{"compound": "(010) Cd5S3Se2 surface", "space_group": "Cm", "system": "8.4 Å film", "method": "PET-MAD-S 1.6+D3(BJ) (machine-learned potential)", "surface energy [J/m²]": 0.5}
{"compound": "(110) RbCl2F surface", "space_group": "P4/mmm", "system": "11.2 Å film", "method": "hybrid DFT (HSE06)", "surface energy [J/m²]": 0.1}
{"compound": "LiBaBi", "space_group": "P63/mmc", "system": "(11-20) surface, 7.5 Å film", "method": "DFT (r2SCAN)", "surface energy [J/m²]": 0.7}
{"compound": "(100) Sr2SnSb2 surface", "space_group": "P4/mbm", "system": "12.3 Å film", "method": "r2SCAN+SOC", "surface energy [J/m²]": 0.3}
{"compound": "(11-20) Ga3B2P3Sb2 surface", "space_group": "R3m", "system": "7.5 Å film", "method": "MACE-MPA-0 (machine-learned potential)", "surface energy [J/m²]": 0.3}
{"compound": "CrFe3Ir4", "space_group": "I4/mmm", "system": "(100) surface, 9.3 Å film", "method": "PET-OMat-S (machine-learned potential)", "surface energy [J/m²]": 2.7}
{"compound": "(100) Cs2Te3 surface", "space_group": "Immm", "system": "4.4 Å film", "method": "DFT (r2SCAN)", "surface energy [J/m²]": 0.1}
{"compound": "Ti4AuZnC2", "space_group": "P-6m2", "system": "(11-20) surface, 7.6 Å film", "method": "r2SCAN+SOC", "remark": "doubtful: it includes the strain energy of another functional's geometry", "surface energy [J/m²]": 2.1}
{"compound": "(11-20) SrYPt2P2 surface", "space_group": "P-3m1", "system": "8.2 Å film", "method": "r2SCAN+SOC", "remark": "doubtful: it includes the strain energy of another functional's geometry", "surface energy [J/m²]": 1.3}
{"compound": "La2Pd6Zn", "space_group": "P-3m1", "system": "(10-10) surface, 9.9 Å film", "method": "PET-OMAD-S (machine-learned potential)", "surface energy [J/m²]": 1.2}
{"compound": "(010) Ag2TlAsS4 surface", "space_group": "I222", "system": "10.2 Å film", "method": "DFT (r2SCAN)", "surface energy [J/m²]": 0.2}
{"compound": "(101) Zr4Ag surface", "space_group": "I4/m", "system": "3.6 Å film", "method": "DFT-PBEsol", "surface energy [J/m²]": 1.9}
{"compound": "(001) TlI3 surface", "space_group": "Pnma", "system": "19.1 Å film", "method": "hybrid DFT (HSE06)", "surface energy [J/m²]": 0.0}
{"compound": "Hf4CN3", "space_group": "P4/mmm", "system": "(110) surface, 4.5 Å film", "method": "r2SCAN+D3(BJ)+SOC", "remark": "doubtful: it includes the strain energy of another functional's geometry", "surface energy [J/m²]": 2.1}
{"compound": "(100) MgMnPd6 surface", "space_group": "I4mm", "system": "9.7 Å film", "method": "DFT-PBEsol", "surface energy [J/m²]": 1.8}
{"compound": "(10-10) NiZn2Al6 surface", "space_group": "P-62m", "system": "6.0 Å film", "method": "hybrid DFT (HSE06)", "remark": "doubtful: it includes the strain energy of another functional's geometry", "surface energy [J/m²]": 0.9}
{"compound": "UCuGa", "space_group": "P63/mmc", "system": "(10-10) surface, 15.8 Å film", "method": "DFT-PBEsol", "surface energy [J/m²]": 1.7}
{"compound": "(110) Ca2NH surface", "space_group": "Fd-3m", "system": "8.8 Å film", "method": "hybrid DFT (HSE06)", "surface energy [J/m²]": 1.3}
{"compound": "Pt4Cu5Ge", "space_group": "P-1", "system": "(001) surface, 11.5 Å film", "method": "DFT (r2SCAN)", "surface energy [J/m²]": 1.9}
{"compound": "(110) Ti2Mo2Rh surface", "space_group": "I4/mmm", "system": "6.6 Å film", "method": "r2SCAN+SOC", "remark": "doubtful: it includes the strain energy of another functional's geometry", "surface energy [J/m²]": 2.6}
{"compound": "MgHgI2", "space_group": "R-3m", "system": "(11-20) surface, 12.3 Å film", "method": "r2SCAN+rVV10", "remark": "doubtful: it includes the strain energy of another functional's geometry", "surface energy [J/m²]": 0.2}
{"compound": "(11-20) SrAgIn2 surface", "space_group": "R-3m", "system": "9.3 Å film", "method": "DFT (r2SCAN)", "surface energy [J/m²]": 0.7}
{"compound": "(001) MoNi2 surface", "space_group": "I4/mmm", "system": "5.4 Å film", "method": "MACE-MPA-0 (machine-learned potential)", "surface energy [J/m²]": 2.3}
{"compound": "CdZn2STe2", "space_group": "Imm2", "system": "(010) surface, 12.8 Å film", "method": "DFT-PBEsol", "surface energy [J/m²]": 0.4}